1. amorphous SiO2 with 4.1 OH per nm², band of the O-H stretch of hydrogen-bonded OH bonded to Si (the 3rd highest in wavenumber of 3 such; one mode per cell) at the reacting site before the step O-H* + SiMe3Cl → O-SiMe3* + HCl, 1.5 nm² cell: DFT-PBEsol (remark: not checked against measurements; one small patch, and a learned potential made the glass; rough, from few k-points) IR band intensity per simulation cell (sum over both field directions parallel to the surface) 2700 km/mol
2. clean (2 × 1) Si(001) surface, band of the umbrella of SiH3 bonded to Ge (one mode per cell) at the reacting site after the step SiH4(g) → SiH3* + H* (at neighbouring atoms of two dimers in one row (bare Ge and bare Ge)), 2.4 nm² cell: r2SCAN+rVV10 (remark: not checked against measurements; this method's intensities are noisy on Si and Ge, and weak ones by twofold or more; the product may have lower forms) integrated IR absorption intensity per cell, polarised along the surface normal 150 km/mol
3. β-Si3N4(0001) with 6.0 NH2/nm² and 6.0 NH/nm², band of the bend of CH bonded to two C and Hf (mixed with the C-C stretch of CH bonded to two C and Hf; the 3rd highest in wavenumber of 5 such; 6 modes per cell) at the reacting site after the step N-H* + Hf(MeCp)2Me(OMe) → N-Hf(MeCp)2(OMe)* + CH4, 1.5 nm² cell: r2SCAN+rVV10 (remark: not checked against measurements; the product may have lower forms) integrated IR absorption intensity per cell, polarised along the surface normal 28 km/mol